{"compound": "α-cristobalite SiO2(101) surface with 4.9 single silanol groups/nm²", "system": "reaction O-SiH(NMe2)2* + NH3 → O-Si(NH2)(NMe2)2* + H2 (co-reactant's ligand exchange; following O-H* + SiH(NMe2)3 → O-SiH(NMe2)2* + HNMe2; the grafted Si is bonded to one O of the surface), A_cell = 1.63 nm²", "method": "transition-state theory on rev-vdW-DF2//r2SCAN+rVV10", "remark": "r2SCAN+rVV10 missed its lab check on barriers; a higher saddle may lie on the way", "log10 k for the surface reaction of the adsorbed reactant (k in s⁻¹, 300 °C)": -1.9, "log10 k for the surface reaction of the adsorbed reactant (k in s⁻¹, 400 °C)": 0.0}
{"compound": "unpassivated Si(100) p(2×2) surface with buckled dimers", "system": "reaction SiCl3* → SiCl2* + Cl* (further dissociation; following Si2Cl6 → SiCl3* + SiCl3*; the grafted Si is bonded to one Si of the surface; SiCl3 = trichlorosilyl), in-plane supercell area 1.18 nm²", "method": "transition-state theory on RPBE//r2SCAN+rVV10", "remark": "not checked against measurements; the path was followed in a higher electronic state", "log10[k(100 °C)/s⁻¹]": 3.5, "log10[k(200 °C)/s⁻¹]": 5.5, "log10[k(300 °C)/s⁻¹]": 6.9, "log10[k(400 °C)/s⁻¹]": 7.9}
{"compound": "(110) surface of tantalum carrying 4.9 Cl per nm² on the terrace", "system": "etch step *TaO + *Cl → TaOCl(g) (the Ta is an adatom, and takes Cl from the terrace), 1.23 nm² slab cell", "method": "transition-state theory on r2SCAN+rVV10", "remark": "not checked against measurements; a higher saddle may lie on the way; other bonds change too; the products lie above the transition state", "lg(k/s⁻¹) for passage over the barrier at 25 °C": 6.0, "lg(k/s⁻¹) for passage over the barrier at 250 °C": 8.7, "lg(k/s⁻¹) for passage over the barrier at 600 °C": 10.2}
{"compound": "adsorbate-free AlN(10-10)", "system": "reaction NH3(g) → NH2* + H* (dissociative adsorption; NH2 goes to the Al atom and H to the N atom) at two top atoms that face each other across a trough (bare Al and bare N), in-plane supercell area 1.23 nm²", "method": "transition-state theory on ωB97M-V//r2SCAN+rVV10", "remark": "r2SCAN+rVV10 missed its lab check on barriers", "log10 k (s⁻¹) for barrier crossing from the adsorbed state, 1100 °C": 12.5, "log10 k (s⁻¹) for barrier crossing from the adsorbed state, 1350 °C": 12.6}
{"compound": "Ge(001) 2×1 surface without co-adsorbates", "system": "reaction SbH* → Sb* + H* (decomposition of an adsorbed fragment; the group's H moves to a surface Ge atom that is two bonds from its site) bridging the two atoms of one dimer (Ge and Ge), in-plane supercell area 2.56 nm²", "method": "transition-state theory on r2SCAN+rVV10", "remark": "this method missed its lab check on barriers", "log10[k(300 °C)/s⁻¹]": 6.4, "log10[k(400 °C)/s⁻¹]": 7.4, "log10[k(500 °C)/s⁻¹]": 8.1}
{"compound": "hydroxylated rutile SnO2(110) with 4.7 terminal and 4.7 bridging OH groups per nm²", "system": "reaction O-H* + SnMe4 → O-SnMe3* + CH4 (first ligand exchange), in-plane supercell area 1.29 nm²", "method": "transition-state theory on r2SCAN+rVV10", "remark": "this method missed its lab check on barriers; sensitive to the slab's thickness", "log10 k (s⁻¹) for barrier crossing from the adsorbed state, 100 °C": -1.8, "log10 k (s⁻¹) for barrier crossing from the adsorbed state, 200 °C": 1.2, "log10 k (s⁻¹) for barrier crossing from the adsorbed state, 300 °C": 3.1, "log10 k (s⁻¹) for barrier crossing from the adsorbed state, 400 °C": 4.5}
{"compound": "hydroxylated wurtzite ZnO (10-10) with terminal OH, bridging OH and H2O densities of 3.0, 3.0 and 3.0 nm⁻² respectively", "system": "reaction O-H* + AlCl3 → O-AlCl2* + HCl (first ligand exchange), in-plane supercell area 1.34 nm²", "method": "transition-state theory on ωB97M-V//r2SCAN+rVV10", "remark": "r2SCAN+rVV10 missed its lab check on barriers; other bonds change too; the products lie above the transition state", "log10(k/s⁻¹) from an intermediate at 100 °C": 3.8, "log10(k/s⁻¹) from an intermediate at 200 °C": 5.9, "log10(k/s⁻¹) from an intermediate at 300 °C": 7.2, "log10(k/s⁻¹) from an intermediate at 400 °C": 8.2}
{"compound": "non-crystalline InGaZnO4 bearing 6.9 surface OH groups per nm²", "system": "reaction O-H* + AlMe2(OiPr) → O-AlMe(OiPr)* + CH4 (first ligand exchange), A_cell = 1.16 nm²", "method": "transition-state theory on r2SCAN+rVV10", "remark": "this method missed its lab check on barriers; one patch of a glass that a learned potential made", "log10 k for the surface reaction of the adsorbed reactant (k in s⁻¹, 100 °C)": 2.9, "log10 k for the surface reaction of the adsorbed reactant (k in s⁻¹, 200 °C)": 5.1, "log10 k for the surface reaction of the adsorbed reactant (k in s⁻¹, 300 °C)": 6.5, "log10 k for the surface reaction of the adsorbed reactant (k in s⁻¹, 400 °C)": 7.5}
{"compound": "OH-terminated α-Al2O3(0001) with a bridging-OH coverage of 15.3 per nm²", "system": "reaction O-H* + Si(OEt)4 → O-Si(OEt)3* + EtOH (first ligand exchange), in-plane supercell area 1.37 nm²", "method": "transition-state theory on rev-vdW-DF2//r2SCAN+rVV10", "remark": "r2SCAN+rVV10 missed its lab check on barriers; a lower path may exist", "log10 k (s⁻¹) for barrier crossing from the adsorbed state, 100 °C": 1.4, "log10 k (s⁻¹) for barrier crossing from the adsorbed state, 200 °C": 3.8, "log10 k (s⁻¹) for barrier crossing from the adsorbed state, 300 °C": 5.4, "log10 k (s⁻¹) for barrier crossing from the adsorbed state, 400 °C": 6.5}
{"compound": "bare Pd(111)", "system": "reaction WF6 → WF5* + F* (dissociative adsorption), 1.05 nm² cell", "method": "transition-state theory on r2SCAN+rVV10", "remark": "this method missed its lab check on barriers; r2SCAN+rVV10's magnetism here may be an artefact", "log10 k (s⁻¹) for barrier crossing from the adsorbed state, 300 °C": 3.2, "log10 k (s⁻¹) for barrier crossing from the adsorbed state, 400 °C": 4.5}
{"compound": "β-Si3N4(0001) slab capped with 6.0 NH2/nm² and 6.0 NH/nm²", "system": "etch step (*N)2(*NH)Si(SH) + HCl(g) → (*N)2(*NH)SiCl + H2S(g) (HCl replacing SH), A_cell = 1.50 nm²", "method": "transition-state theory on HSE06-D3(BJ)//r2SCAN+rVV10 with a CCSD(T) cluster correction", "remark": "r2SCAN+rVV10 missed its lab check on barriers; a higher saddle may lie on the way; a lower path may exist; a proton is already shared or passed in the adsorbed state; the saddle may be that of another motion", "log₁₀ of the surface reaction rate constant k (s⁻¹) from the adsorbed state at 25 °C": -25.0, "log₁₀ of the surface reaction rate constant k (s⁻¹) from the adsorbed state at 250 °C": -8.1, "log₁₀ of the surface reaction rate constant k (s⁻¹) from the adsorbed state at 600 °C": 0.9}
{"compound": "hydroxylated monoclinic ZrO2(001), with 7.5 bridging OH per nm²", "system": "reaction O-H* + ZnEt2 → O-ZnEt* + C2H6 (first ligand exchange), 1.07 nm² cell", "method": "transition-state theory on rev-vdW-DF2//r2SCAN+rVV10", "remark": "r2SCAN+rVV10 missed its lab check on barriers", "log10 k for the surface reaction of the adsorbed reactant (k in s⁻¹, 100 °C)": 6.8, "log10 k for the surface reaction of the adsorbed reactant (k in s⁻¹, 200 °C)": 8.0, "log10 k for the surface reaction of the adsorbed reactant (k in s⁻¹, 300 °C)": 8.8, "log10 k for the surface reaction of the adsorbed reactant (k in s⁻¹, 400 °C)": 9.3}
{"compound": "otherwise unpassivated GaAs(110) surface", "system": "reaction CH3* + H* → CH4(g) (recombinative desorption) at two bonded surface atoms (Ga-CH3 and P-H), in-plane supercell area 1.35 nm²", "method": "transition-state theory on rev-vdW-DF2//r2SCAN+rVV10", "remark": "r2SCAN+rVV10 missed its lab check on barriers; a higher saddle may lie on the way", "log10[k(400 °C)/s⁻¹]": 0.3, "log10[k(550 °C)/s⁻¹]": 2.7, "log10[k(700 °C)/s⁻¹]": 4.3}
{"compound": "noncrystalline Ta2O5 surface with 4.7 OH per 100 Å²", "system": "etch step *Ta + *OH + HF(g) + H2O(g) → *Ta-F + H2O(g) + H2O(g) (HF turning OH into H2O, with H2O as the proton's relay), at a site with one Ta that starts bonded to O at 1.88, O at 1.89, O at 1.90, O at 1.91 and O at 2.05 Å, 1.27 nm² cell", "method": "transition-state theory on r2SCAN+rVV10", "remark": "not checked against measurements; one patch of a glass that a learned potential made; the products lie above the transition state; the saddle may be that of another motion; the surface is metastable, as it has a lower form", "log₁₀ of the surface reaction rate constant k (s⁻¹) from the adsorbed state at 25 °C": 6.1, "log₁₀ of the surface reaction rate constant k (s⁻¹) from the adsorbed state at 250 °C": 8.5, "log₁₀ of the surface reaction rate constant k (s⁻¹) from the adsorbed state at 600 °C": 9.8}
{"compound": "hydroxylated monoclinic HfO2(-111), with 2.3 terminal OH and 2.3 bridging OH per nm²", "system": "reaction O-H* + GaCl3 → O-GaCl2* + HCl (first ligand exchange), 1.31 nm² cell", "method": "transition-state theory on RPBE//r2SCAN+rVV10", "remark": "r2SCAN+rVV10 missed its lab check on barriers; a higher saddle may lie on the way", "log10 k for the surface reaction of the adsorbed reactant (k in s⁻¹, 100 °C)": -3.2, "log10 k for the surface reaction of the adsorbed reactant (k in s⁻¹, 200 °C)": 0.1, "log10 k for the surface reaction of the adsorbed reactant (k in s⁻¹, 300 °C)": 2.2, "log10 k for the surface reaction of the adsorbed reactant (k in s⁻¹, 400 °C)": 3.7}
{"compound": "Al(111) surface, no adsorbates or surface termination groups", "system": "reaction WCl5 → WCl4* + Cl* (dissociative adsorption), in-plane supercell area 1.10 nm²", "method": "transition-state theory on r2SCAN+rVV10", "remark": "this method missed its lab check on barriers", "log10 k (s⁻¹) for barrier crossing from the adsorbed state, 100 °C": 11.0, "log10 k (s⁻¹) for barrier crossing from the adsorbed state, 200 °C": 11.4, "log10 k (s⁻¹) for barrier crossing from the adsorbed state, 300 °C": 11.7, "log10 k (s⁻¹) for barrier crossing from the adsorbed state, 400 °C": 11.9}